[transition-state theory on r2SCAN+rVV10] non-crystalline Al₂O₃ with 7.2 surface OH groups per square nanometer, reaction O-H* + Mo(PhEt)2 → O-Mo(PhEt)(PhEt·H)* (Mo(PhEt)2 = bis(ethylbenzene)molybdenum) at a full inhibitor layer of butylphosphonic acid (bound by BuPO3H2 + OH* → PC4H10O3* + H2O; 5.4 per nm²), less one molecule per cell,, 1.11 nm² supercell, gas pressure 10 Pa (remark: not checked against measurements; crowded by its periodic images; from a constrained structure, not a true saddle; one patch of a glass that a learned potential made; the reference layer relaxed to a lower form; the slab has a lower form; with estimated vibrations): log10 of the attempt frequency for reaction from the adsorbed state in s⁻¹ at 250 °C = 12.2, log10 k_fwd (k_fwd in s⁻¹, adsorbed reactant) at 250 °C = -68.4
[transition-state theory on r2SCAN+rVV10] amorphous TiO2 with 4.1 OH per nm², reaction MoCl5 → MoCl4* + Cl* at a full inhibitor layer of acetylacetone (enol) (bound by Hacac + OH* → C5H7O2* + H2O; 2.0 per nm²), 1.46 nm² cell, gas at 10 Pa (remark: not checked against measurements; from a constrained structure, not a true saddle; one patch of a glass that a learned potential made; the top may be a constrained point on the way into the layer; with estimated vibrations): log10 of the attempt frequency for reaction from the adsorbed state in s⁻¹ at 400 °C = 11.9, log10 k_fwd (k_fwd in s⁻¹, adsorbed reactant) at 400 °C = 11.8
[transition-state theory on r2SCAN+rVV10] non-crystalline SiO₂ with 4.1 surface OH groups per square nanometer, reaction Ru(chd)(CO)3 → Ru(chd)(CO)2* + CO (Ru(chd)(CO)3 = tricarbonyl(1,3-cyclohexadiene)ruthenium) at a full inhibitor layer of bis(dimethylamino)dimethylsilane (bound by SiMe2(NMe2)2 + H* → SiC4H12N* + C2H7N; 2.1 per nm²), 1.45 nm² supercell, gas pressure 10 Pa (remark: not checked against measurements; one patch of a glass that a learned potential made; the slab has a lower form; with estimated vibrations): log10 of the attempt frequency for reaction from the adsorbed state in s⁻¹ at 250 °C = 13.9, log10 k_fwd (k_fwd in s⁻¹, adsorbed reactant) at 250 °C = -7.3
[transition-state theory on r2SCAN+rVV10] non-crystalline Si₃N₄ with 4.3 surface NH₂ and 4.3 surface NH per square nanometer, reaction [C4H11N]* + MoCl5 → [C4H11N]·MoCl5 at a full inhibitor layer of butylamine (bound by BuNH2 → C4H11N*; 1.7 per nm²), less one molecule per cell,, 1.16 nm² supercell, gas pressure 10 Pa (remark: not checked against measurements; its edge-sharing tetrahedra may be unusually reactive; one patch of a glass that a learned potential made; the slab has a lower form; with estimated vibrations): log10 of the attempt frequency for reaction from the adsorbed state in s⁻¹ at 400 °C = 13.2, log10 k_fwd (k_fwd in s⁻¹, adsorbed reactant) at 400 °C = -3.8
[transition-state theory on r2SCAN+rVV10] W(110) (clean surface), reaction Mo(NtBu)2(NMe2)2 → Mo(NtBu)(NMe2)2* + NtBu* (Mo(NtBu)2(NMe2)2 = bis(tert-butylimido)bis(dimethylamido)molybdenum) at a full inhibitor layer of 3-hexyne (bound by hexyne → C6H9* + ½ H2; 3.4 per nm²), 1.48 nm² supercell, gas pressure 10 Pa (remark: not checked against measurements; from a constrained structure, not a true saddle; its electronic state is in doubt; with estimated vibrations): log10 of the attempt frequency for reaction from the adsorbed state in s⁻¹ at 250 °C = 9.2, log10 k_fwd (k_fwd in s⁻¹, adsorbed reactant) at 250 °C = -64.2
[transition-state theory on r2SCAN+rVV10] non-crystalline HfO₂ with 6.7 surface OH groups per square nanometer, reaction [I]* + HfCl4 → Cl* + [I]HfCl3* at a full inhibitor layer of iodoethane (bound by EtI → C2H5* + I*; 1.7 per nm²), less one molecule per cell,, 1.19 nm² supercell, gas pressure 10 Pa (remark: not checked against measurements; one patch of a glass that a learned potential made; with estimated vibrations): log10 of the attempt frequency for reaction from the adsorbed state in s⁻¹ at 250 °C = 13.1, log10 k_fwd (k_fwd in s⁻¹, adsorbed reactant) at 250 °C = -7.6
[transition-state theory on r2SCAN+rVV10] monoclinic ZrO₂(1̄11), hydroxylated (4.5 bridging OH per nm²), reaction O-H* + Hf(MeCp)2Me2 → O-Hf(MeCp)Me2* + MeCpH (Hf(MeCp)2Me2 = dimethylbis(methylcyclopentadienyl)hafnium), 1.33 nm² supercell, gas pressure 10 Pa (remark: this method missed its lab check on sticking probabilities; a lower path may exist; with estimated vibrations): log10 of the attempt frequency for reaction from the adsorbed state in s⁻¹ at 250 °C = 11.6, log10 k_fwd (k_fwd in s⁻¹, adsorbed reactant) at 250 °C = 1.3
[transition-state theory on r2SCAN+rVV10] Ru(0001) (clean surface), reaction AlMe3 → C3H8Al* + H* (by C-H scission; AlMe3 = trimethylaluminium) at a full inhibitor layer of acetic acid (bound by AcOH → C2H3O2* + ½ H2; 7.6 per nm²), 1.57 nm² supercell, gas pressure 10 Pa (remark: not checked against measurements; from a constrained structure, not a true saddle; the inhibitors move aside, over an unknown barrier; with estimated vibrations): log10 of the attempt frequency for reaction from the adsorbed state in s⁻¹ at 250 °C = 13.1, log10 k_fwd (k_fwd in s⁻¹, adsorbed reactant) at 250 °C = -16.6